Calculated properties

CH3N(CH3)CH2CH2NCH2(ads) on NiAl(100) with Al termination was studied in detailed balance with unit sticking on rev-vdW-DF2 (remark: this method missed its lab check on binding energies), where its desorption rate constant at 200 °C, log10(k/s⁻¹) equals -15.2, its desorption rate constant at 300 °C, log10(k/s⁻¹) equals -9.0 and its desorption rate constant at 400 °C, log10(k/s⁻¹) equals -4.7.